interstitial O near the interface of Al2O3 on GaN(0001), 3.8 Å into the amorphous Al2O3 from interface 1, the Ga face, (0001), of GaN against Al2O3, bonded to 2 Al + 1 Ga at charge 0, bonded to 2 Al + 1 Ga at charge -2 by HSE (remark: one site in one model; the defect moves or rebonds away from this site) → net magnetic moment (spin only) in charge state 0 0.00 μ_B, length of the shortest bond formed by the O atom, with Al, charge state 0 1.810 angstrom, IAO charge of the O atom, charge state 0 -0.82 e
hafnon (hafnium orthosilicate), vacancy–aluminum complex (Vac_O–Al_Si), charge 0, spin 1/2, about Cs symmetry, nucleus: Al with 3 O at 1.72 Å, part of the defect and with the most spin by HSE → ²⁷Al CQ 13.4 MHz, EFG asymmetry (Vxx − Vyy)/Vzz 0.86, Voronoi spin population of the atom 0.413 electrons, net s-electron spin within the atom's projector augmented-wave sphere 0.036 electrons, local p-channel spin population (PAW-sphere projection) 0.063 electrons, integrated d spin density inside the atomic PAW sphere 0.014 electrons
c-silicon, selenium–gallium complex (Se_Si–Ga_Si), charge 0, spin 1/2, about C3v symmetry, nucleus: Si with 4 Si at 2.35 to 2.36 Å, 3.86 Å from the atom with the most spin, mean of 3 alike by HSE (remark: probably depends on the cell's size; the isotropic part lacks core polarization) → A_iso(²⁹Si) -10.6 MHz, silicon-29 dipolar hyperfine coupling constant (A∥ − A_iso)/2 -0.66 MHz
wurtzite indium(III) nitride in P6_3mc, #186, yttrium-on-indium substitution (Y_In), neutral, defect concentration 1 × 10²⁰ cm⁻³ by r²SCAN + T-matrix and Boltzmann transport (remark: this method missed its lab check) → mean phonon-defect scattering rate at 0.5 THz (mass perturbation only) 0.0010 ns⁻¹, mean phonon-defect scattering rate at 1 THz (mass perturbation only) 0.017 ns⁻¹, mean phonon-defect scattering rate at 1.5 THz (mass perturbation only) 0.089 ns⁻¹, mean phonon-defect scattering rate at 2 THz (mass perturbation only) 0.32 ns⁻¹, mean phonon-defect scattering rate at 3 THz (mass perturbation only) 3.8 ns⁻¹, mean phonon-defect scattering rate at 4 THz (mass perturbation only) 7.1 ns⁻¹
initially bare CoSi2(111), ending in a Si-Co-Si trilayer, after adsorbing 8.2 S per nm², 1.10 nm² cell by RPBE//r²SCAN+rVV10 (remark: a rebuilt layer, which a real surface needn't reach) → surface work function 5.04 eV, work function change upon surface modification -0.01 eV
Ru (ruthenium metal) in Fm-3m, #225, fully relaxed (111)[-1-12] shear deformation by GGA-PBEsol (remark: the same calculation in r2SCAN missed its lab check; in r2SCAN an instability sets in before the peak) → theoretical shear strength at the first true-stress peak 33.9 GPa
gas-phase reaction Ir(hfac)(CO)2 + NH3 → IrH(hfac)(NH2)(CO)2, hfac: hexafluoroacetylacetonate by transition-state theory with Eckart tunneling on ωB97M-V//ωB97X-D3(BJ) (remark: this method missed its lab check on rates; may be far slower at low pressure) → log₁₀ reaction probability per collision (100 °C, high-pressure limit) -23.0, log₁₀ reaction probability per collision (200 °C, high-pressure limit) -19.0, log₁₀ reaction probability per collision (300 °C, high-pressure limit) -16.4, log₁₀ reaction probability per collision (400 °C, high-pressure limit) -14.5
the reaction MoO2F2* + Al* → MoO2F* + AlF* on Mo(110) precovered with 14.3 Al per nm², 1.12 nm² cell by harmonic transition-state theory on RPBE//rev-vdW-DF2 (remark: an adsorbed state may be short-lived; it may split as it lands; the path may rise further; only an estimate, as no saddle converged; may be too fast, as any rise to the separated fragments isn't counted; further bonds break past the saddle) → lg(kf/s⁻¹) at 200 °C, site-normalised, unit coverages 8.6, lg(kf/s⁻¹) at 300 °C, site-normalised, unit coverages 9.5, lg(kf/s⁻¹) at 400 °C, site-normalised, unit coverages 10.1
gaseous Ge(iPr)Cl3, name: trichloro(isopropyl)germane by binary-encounter-Bethe (BEB) theory on G0W0 levels//ωB97X-D3(BJ) (remark: this method missed its lab check) → maximum total EI cross section 21.8 Å²
Pd (palladium) in Fm-3m, #225, interstitial bromine (Br_i), p(HBr) = p(H2) = 1 bar, assuming no compound formation by RPBE on rescaled r²SCAN geometries (remark: not checked against measurements; run without spin, though r2SCAN would give the crystal moments; the small cell strains the interstitial, raising its energy) → log₁₀ solubility of Br (Br/host atomic ratio) at 100 °C -66.7, log₁₀ solubility of Br (Br/host atomic ratio) at 400 °C -39.5, log₁₀ solubility of Br (Br/host atomic ratio) at 800 °C -26.7
non-crystalline In-Ga oxide of metal composition In:Ga = 1:1, O atom (neighbours Ga at 2.01 Å (which has 5 O), In at 2.12 Å (5 O), In at 2.16 Å (5 O), In at 2.32 Å (5 O); 2.4 Å from the defect) at an O vacancy (charge +2; the missing O was bonded to 1 In and 2 Ga; nearest metals Ga at 1.9 Å, Ga at 2.1 Å, In at 2.4 Å, In at 3.4 Å and In at 3.6 Å) by r²SCAN with a full core hole (remark: such values missed their lab check; a learned potential made the glass) → E_onset(with defect) − E_onset(without defect) for the same atom's O K-edge absorption 0.68 eV, shift of the intensity-weighted mean energy of the O K-edge absorption vs. the same atom with the defect absent -0.16 eV
otherwise clean germanium (001)-(2×1) surface, reaction SH* → S* + H* (decomposition of an adsorbed fragment; the group's H moves to a surface Ge atom that is two bonds from its site, and its S atom bonds to a surface Ge atom that is bonded to its site) at the two atoms of one dimer (Ge-SH and Ge-H), 2.56 nm² simulation cell by r²SCAN+rVV10 → ΔE_ZPE of activation -0.08 eV, ΔE_ZPE of the reaction -0.01 eV